Calculated properties

BiCu4O3 (P-1, no. 2) / r²SCAN+rVV10 / ρ_calc: 8.01 g cm⁻³ / energy relative to competing phases: 69 meV/atom / crystal binding energy relative to isolated atoms: 4.12 eV/atom
(H3O)Fe2O(AsF6)3F2 (C2/m) / r²SCAN+U+rVV10 / net magnetization: 0.00 μ_B/atom